Simulation summary

Calculations on an O atom (in a molecule with no bond to the surface; bonded to C and Si; accepting an H bond from O; one of 2 alike) of intact adsorbed SiMe2(OMe)2 on α-cristobalite SiO2(101) with 4.9 single silanols per nm² (coverage 0.61 per nm²) with PBEsol ΔSCF on r²SCAN+rVV10 geometries (remark: its lab check passed, but had no case like this) yield an O 1s core-level binding energy (CLBE, from the surface's pre-adsorption vacuum level, aligned to one measured peak) of 538.24 eV and a ΔBE(O 1s) vs. the substrate peak of 0.30 eV.

With PBEsol ΔSCF on r²SCAN+rVV10 geometries, we obtain for a surface O atom (bonded to 3 Hf, and to Zr of the adsorbate; 1.2 Å below the adsorbate-free surface's top heavy atom) beside the adsorbed product of the step O-Zr(C5H5)(NMe2)2* + H2O → O-Zr(C5H5)(NMe2)(OH)* + HNMe2 (earlier: ZrCp(NMe2)3 binds at O-H and loses NMe2 as HNMe2) on hydroxylated monoclinic HfO2(-111) surface (2.3 terminal OH/nm², 2.3 bridging OH/nm²) (θ = 0.76 nm⁻²) (remark: its lab check passed, but had no case like this; the product may have lower forms) an O 1s core-level binding energy (CLBE, from the surface's pre-adsorption vacuum level, aligned to one measured peak) of 535.28 eV and a ΔBE(O 1s) vs. the substrate peak of -0.07 eV.